DFT (r2SCAN) predicts that TlSr2ScO5 (Ima2) has a V/N of 15.4 Å^3/atom. DFT (r2SCAN) predicts that VPd3Au12 (P4/mmm) has a magnitude of the V spin magnetic moment with spin-orbit coupling of 2.54 Bohr magnetons.